Simulation summary

PBEsol on r²SCAN+rVV10 geometries predicts that a free-standing (100) slab of tetragonal (P42/nmc) HfO2 with 8 cation layers (Miller indices referred to a 3.6 × 3.6 × 5.2 Å cell, NH substituted for O, 1 per 37 Å² surface cell on each side) (remark: not checked against measurements; it may have no barrier to the lower form; only metastable) has a specific surface energy (mean of both faces, relative to the crystal and free NH3 and H2O at 0 K) of 1.9 J m⁻².
HSE06 on r²SCAN+rVV10 geometries predicts that an AbA–BcB–CaC–BcB–AbA-stacked 5-layer MoSe2 slab (sites labeled bottom to top, uppercase for anions and lowercase for cations) (remark: not checked against measurements) has a VB edge position at Γ relative to E_vac on the upper side of -5.358 eV, a VBM weight on layer 1 from the bottom of 4 %, a VBM weight on layer 2 from the bottom of 24 %, a VBM weight on layer 3 from the bottom of 44 %, a VBM weight on layer 4 from the bottom of 24 % and a VBM weight on layer 5 from the bottom of 4 %.